Computed values

N12 gives the (1 1 0) Hg1 Mg1 Te2 surface [I4̄2d] (11.4 Å thick) an IP of 5.1 eV.

HSE06 gives a V_In⁰ center (site 3 of 4) in As1 In8 P7 [Pmmm] (cell size N_atoms = 32) a DOS within ~0.4 eV of E_F of 0.434 states/eV per atom.